Within G0W0 with spin-orbit coupling, SrSnS3 [Pnma] is found to have a calculated bandgap of 1.83 eV.

Within HSE06, TiSnO4 [I41md] is found to have a calculated bandgap of 3.44 eV.

Within an optimally tuned hybrid with spin-orbit coupling, Sr2La8SnSi5O26 [P1] is found to have a calculated bandgap of 6.10 eV.

Within HSE06, praseodymium stannate [Fd-3m] (remark: 4f levels left out) is found to have a calculated bandgap of 4.38 eV.